Calculated properties

[PBEsol + harmonic transition-state theory on rescaled r²SCAN geometries and vibrations] IrO2 (P42/mnm), interstitial S diffusion, S on the O site with that atom kicked out in the ground state, along the fastest diffusion direction, [001], at 1 bar S2, assuming a dilute solution and no compound formation (remark: not checked against measurements): log10 of the permeability in atoms/(m s) (100 °C) = -43.6, log10 of the permeability in atoms/(m s) (400 °C) = -16.5, log10 of the permeability in atoms/(m s) (800 °C) = -3.9
[PBEsol + harmonic transition-state theory on rescaled r²SCAN geometries and vibrations] Ti2AlC (P63/mmc), Ar migration by the interstitial mechanism, on the way Ar takes a site of Al and pushes that atom out, in the fastest direction, within the (001) plane, under 1 bar of Ar, as if the solution stayed dilute and no compound formed (remark: not checked against measurements; one hop wasn't confirmed by a DFT saddle, so a barrier may be higher; a lower path may have been missed): log10 of the permeability in atoms/(m s) (100 °C) = -68.3, log10 of the permeability in atoms/(m s) (400 °C) = -31.0, log10 of the permeability in atoms/(m s) (800 °C) = -13.6